Simulation summary

Ru4AlTa [F-43m]
functional: MACE-MPA-0 (machine-learned potential)
volume: 15.2 Å³ per atom

Cu2ScLaO4 [P-3m1]
functional: SevenNet-l3i5+D3(BJ) (machine-learned potential)
volume: 15.4 Å³ per atom